Crystal, Case, Functional, Remark, Harmonic wavenumber [cm-1]
"hydroxylated α-cristobalite SiO₂(101) (single silanols, 4.9 OH/nm²)", "band of the Si-O stretch of O bonded to Hf and Si (mixed with the Hf-O stretch of O bonded to Hf and Si; one mode per cell) at the reacting site before the step O-HfCl3* + H2Se → O-HfCl2(SeH)* + HCl (earlier: HfCl4 binds at O-H and loses Cl as HCl), cell area 1.6 nm²", HSE06-D3(BJ), such values missed their lab check in r2SCAN+rVV10, 1039